Computed values

| Crystal | Symmetry | Case | Functional | Remark | Result | experiment |
|---|---|---|---|---|---|---|
| C2 Cr3 N1 | P6̄2m, hexagonal | -0.8% biaxial strain in the (0001) plane | AM05 | doubtful | electronic density of states near the Fermi level (within about 0.2 eV) 0.392 states/eV per atom; energy difference ΔE with respect to the unstrained lattice 2.627 meV atom⁻¹; mean biaxial stress (tension positive) -6.533 GPa | - |
| Al4 As1 P3 | P4̄3m, cubic | - | PBEsol | doubtful | ε(0) 10.8 | - |
| NiAs-type PtSb | - | - | MACE-MPA-0 (machine-learned potential) | - | G_H 30.92 GPa; Young's modulus (Voigt–Reuss–Hill average) 85.44 GPa; C11 159.8 GPa; C12 104.9 GPa; C13 83.46 GPa; C33 224.3 GPa | - |
| Cl6 Cu1 Ga1 K2 | Fm3̄m, cubic | - | PBEsol | - | E_f -1.36 eV atom⁻¹ | - |
| Nb1 O6 Pb2 Sc1 | Amm2, orthorhombic | +2% biaxial strain in the (001) plane | PBEsol | - | ε_zz (z normal to the (001) plane) -1.508 % | - |
| Cd1 Mn1 Se1 Te1 | P3m1, trigonal | - | MACE-MPA-0 (machine-learned potential) | - | G_H 12.70 GPa; Young's modulus (Voigt–Reuss–Hill average) 34.20 GPa; C11 56.07 GPa; C12 30.65 GPa; C13 25.25 GPa; C33 60.07 GPa | - |
| Ba1 Ca1 O6 Zr2 | P4/mmm, tetragonal | - | PBE | doubtful | E_f -3.20 eV atom⁻¹ | - |
| O6 Pb1 Sr1 Ta2 | P4/mmm, tetragonal | - | r2SCAN | - | volumetric mass density 9.459 g/cc; mean nearest-neighbor separation 2.180 Å; unit-cell parameter a 4.037 Å; c-axis lattice parameter 8.109 Å; mean Pb-site bond distance (CN = 12) 2.896 Å | - |
| D03-ordered triiron aluminide | - | - | WC | - | magnetic moment 1.47 μB per atom | saturation moment per atom 1.3 μB |
| TiReGe | P-62m | -1% uniaxial strain along [11-20] | PBE | doubtful: the k-mesh, or the interpolation on it, may be too coarse | electronic density of states near the Fermi level (within about 0.2 eV) 0.240 states/eV per atom | - |
| Al1 As2 In2 P1 | P3m1, trigonal | - | PET-OMAD-S (machine-learned potential) | - | G_H 29.42 GPa; Young's modulus (Voigt–Reuss–Hill average) 76.09 GPa; C11 106.5 GPa; C12 41.08 GPa; C13 35.11 GPa; C33 116.8 GPa | - |
| Al1 F5 Fe1 | Immm, orthorhombic | +1.5% uniaxial strain along [010] | PBEsol | - | longest Fe bond length in the first coordination shell 1.931 Å; mean transverse normal strain -0.207 % | - |
| Ga3Sb3Se4Te5 | Cm | - | PBE+D3(BJ) | - | calculated VBM–CBM gap 0.00 eV | - |
| CoTa2O6 | P42/mnm | +1.5% uniaxial strain along [100], other dimensions held | PBEsol | - | mean nearest-neighbor separation 1.995 Å; shortest O nearest-neighbour distance 1.974 Å; longest O bond length in the first coordination shell 2.095 Å | - |
| O1 Pb1 S1 | P4/nmm, tetragonal | - | PBE | doubtful: it includes the strain energy of another functional's geometry | E_f -0.16 eV atom⁻¹ | - |
| VFe3N | P4/mmm | -1.5% biaxial strain in the (110) plane | PBEsol | doubtful | unit-cell parameter a 3.655 Å; c-axis lattice parameter 3.775 Å; volumetric mass density 7.656 g/cc; mean nearest-neighbor separation 1.984 Å; shortest V nearest-neighbour distance 1.888 Å; longest V bond length in the first coordination shell 1.888 Å | - |
| L12-ordered PtFe₃ | - | - | PBE | - | magnetic moment 2.14 μB per atom | saturation moment per atom 2.2 μB (Cu3Au (L1_2) type, ordered, extrapolated to 0 K, magnetization) |
| 1T-titanium(IV) selenide | P3̄m1, trigonal | -1% biaxial strain in the (0001) plane | r2SCAN | - | electronic density of states near the Fermi level (within about 0.2 eV) 0.255 states/eV per atom; Fermi-surface average of v_F 4.204 10⁵ m/s | - |
| rhombohedral Al4C3 | R-3m | - | PBEsol | - | min. optical phonon freq. at Γ (imag. as negative) 167.8 cm⁻¹; mean electronic dielectric constant ε_∞ 8.106; static refractive index n(0) averaged over directions 2.847 | refractive index 2.7 (hexagonal, at 589 nm) |
| Na3 S3 Sb1 Se1 | R3m, rhombohedral | -2.25% biaxial strain in the (0001) plane | r2SCAN | - | electron effective mass m* 0.90 m_e | - |
| Cu6 S5 Se1 | P3m1, trigonal | at 1.5 GPa | PBE | - | volume per atom 17.4 Å³ per atom | - |
| Co2 Ga1 Li1 O4 | C2/m, monoclinic | +2% biaxial strain in the (001) plane | PBEsol | - | unit-cell parameter a 11.22 Å; lattice constant b 2.883 Å; c-axis lattice parameter 4.986 Å; volumetric mass density 5.567 g/cc; mean nearest-neighbor separation 1.946 Å; shortest Li nearest-neighbour distance 2.062 Å | - |
| In1 N4 Sc2 Y1 | P2/m, monoclinic | +0.75% biaxial strain in the (001) plane | LAK | - | calculated VBM–CBM gap 1.44 eV | - |
| Pb2 S3 Se1 Sn2 | R3m, rhombohedral | - | LDA | - | E_f -0.52 eV atom⁻¹ | - |